Computed values

* WTa2 in No. 139, (105) surface plane: r2SCAN WF 4.35 eV
* SnScTe3 in No. 11, (001) surface plane: r2SCAN WF 5.50 eV